With r2SCAN+rVV10 on rev-vdW-DF2 geometries, we obtain for an ordered monolayer of the carboxylic acid C11H5F17O2 (R-COOH → RCOO* + ½ H2, R = 1H,1H,2H,2H-perfluorodecyl) on bare Pd(111) (remark: not checked against measurements; r2SCAN+rVV10's magnetism here may be an artefact; a small difference, which magnifies errors; at one density or more, without spin, though the layer may be magnetic) a differential reaction energy per molecule from 2.54 to 3.05 molecules/nm² (negative = favorable) of -1.9 eV.

Calculations on an ordered monolayer of the alkyne C8H6 (R-C≡CH → RCC* + ½ H2, R = phenyl) on unmodified NiAl (110) surface with r2SCAN+rVV10 on rev-vdW-DF2 geometries (remark: not checked against measurements; a small difference, which magnifies errors) yield a differential reaction energy per molecule from 3.46 to 4.33 molecules/nm² (negative = favorable) of -1.7 eV.